At the PBEsol level, MgZr<sub>2</sub>C in R3m, no. 160 shows a wavenumber of the lowest-lying optical phonon at the Brillouin zone centre (negative if imaginary) of 111.2 cm⁻¹.